Simulation summary

[DFT (PBE)] ordered PbS₀.₅Te₀.₅ (R3̄m): formation energy = -0.46 eV per atom
[DFT (PBEsol)] VPtNi(100) (Imm2), 4.0 Å thick film: mean distance to the nearest neighbour = 2.419 Å, distance between the film's outermost nuclei = 2.697 Å, shortest distance between two atoms = 2.208 Å
[DFT (PBEsol)] GeSi7 (Pm), Ga substituting for Ge (site 2 of 2), 1 in 4: lattice constant a = 7.742 Å, lattice constant b = 3.838 Å, lattice constant c = 10.97 Å, change in volume per atom = 0.088 %
[DFT (PBE)] ordered In₀.₅Ga₀.₅N(112̄0) (R3m), 8.5 Å thick film: electron affinity = 4.64 eV
[DFT-LDA] TiTaNbC₃ (P3m1): lowest optical phonon at the zone centre (negative if imaginary) = 121.0 cm⁻¹
[DFT (PBE)] B2 CoAl(110), 10.0 Å thick film (remark: doubtful: it includes the strain energy of another functional's geometry): surface energy = 2.12 J/m²
[DFT (PBEsol)] Ru (Fm-3m), (111) surface, 4.4 Å film: mean distance to the nearest neighbour = 2.504 Å, distance between the film's outermost nuclei = 1.976 Å, shortest distance between two atoms = 2.504 Å
[revPBE] HfMoN₂ (P6̄m2), neutral Mo vacancy defect, calculated in a cell of 36 atoms: density of states within about 0.4 eV of the Fermi level = 0.463 states/eV per atom
[r²SCAN+D3(BJ)-ATM] InGa3AlBP6 (P1): mean electronic relative permittivity = 9.491, long-wavelength refractive index (mean over directions) = 3.081
[HSEsol] SiO₂ (P6₃22), neutral O self-interstitial, calculated in a cell of 36 atoms: calculated gap between filled and empty levels = 3.398 eV, net spin moment of the cell = 2 μB, largest spin moment on one atom = 1.543 μB
[DFT (PBEsol)] Ga₃Sc₂AlP₅N (P31m): volume = 20.0 Å³ per atom
[DFT (PBE)] rutile CrO₂(100) (P4₂/mnm), 8.8 Å thick film: work function = 5.89 eV